DFT results

We ran r²SCAN+rVV10 with HSE06 band edges on Co on Sb's site in BaSb2Se4 (space group P21/c) (site 4e at 0.4 0.03 0.59) and found that its emission width at 300 K (electron capture at charge 0) is 0.43 eV.
When interstitial oxygen (O_{i}) in tetragonal strontium titanium oxide (space group I4/mcm) is calculated with r²SCAN with HSE06 band edges (remark: further charges may be stable; By its imaginary polar vibration the perfect crystal would distort at 0 K, and these numbers are for the undistorted form), the emission width at 300 K (hole capture at charge -2) is 0.63 eV.
We ran r²SCAN+rVV10 with HSE06 band edges on selenium-site arsenic (As_{Se}) in cubic K4GeSe4 (space group P-43n) (Wyck. 24i, x/a = 0.1, y/b = 0.35, z/c = 0.61) and found that its emission width at 300 K (hole capture at charge -1) is 0.38 eV.
We ran r²SCAN with HSE06 band edges on Be on B's site in MgSn(BO3)2 (space group R-3) and found that its emission width at 300 K (electron capture at charge 0) is 0.77 eV.
We ran r²SCAN with HSE06 band edges on O vacancy in LaAgOTe (space group P4/nmm) (remark: further charges may be stable) and found that its emission width at 300 K (hole capture at charge 0) is 0.29 eV.
We ran r²SCAN with HSE06 band edges on a hydrogen vacancy (V_{H}) in tetragonal potassium magnesium hydride K2MgH4 (space group I4/mmm) (4e (0, 0, 0.15)) and found that its emission width at 300 K (hole capture at charge 0) is 0.65 eV.
We ran r²SCAN with HSE06 band edges on tantalum-site manganese (Mn_{Ta}) in titanite-type CaAlTaO5 and found that its emission width at 300 K (hole capture at charge -2) is 0.77 eV.
When germanium-site antimony (Sb_{Ge}) in kesterite Ag2ZnGeS4 is calculated with r²SCAN with HSE06 band edges, the emission width at 300 K (hole capture at charge 0) is 0.37 eV.
When Cd on Ga's site in wurtzite GaN (space group P63mc) is calculated with DFT-HSE06 (remark: further charges may be stable), the emission width at 300 K (electron capture at charge 0) is 0.39 eV.
When gallium-site magnesium (Mg_{Ga}) in orthorhombic monocalcium gallate (space group Pna21) (site 4a: 0.15 0.24 0.35) is calculated with r²SCAN with HSE06 band edges, the emission width at 300 K (electron capture at charge 0) is 0.78 eV.
We ran r²SCAN with HSE06 band edges on tin-site niobium (Nb_{Sn}) in rhombohedral cadmium tin fluoride CdSnF6 (space group R-3) and found that its emission width at 300 K (hole capture at charge 0) is 0.76 eV.
We ran r²SCAN with HSE06 band edges on O vacancy in K2TeO3 (space group P-3) and found that its emission width at 300 K (electron capture at charge +1) is 0.57 eV.